Computed values

formula & case & method & remark & Hf 4f7/2 CLS relative to the substrate component [eV] \\
\hline
HfO$_2$(001) (monoclinic, aminated, 3.8 bridging NH$_2$ + 3.8 bridging OH per nm²) & surface Hf atom (bonded to 6 O; 1.7 Å below the adsorbate-free surface's top heavy atom) beside reacted Hf(NMe2)4 (turned into C8H25HfN4 (with H from the slab, on N and O)), surface concentration Γ = 0.95 nm⁻² & HSE06 ΔSCF on r2SCAN+rVV10 geometries & its lab check passed, but had no case like this; the surface is metastable, as it has a lower form; other products may be lower; less sure for a transition metal in a compound & -0.43 \\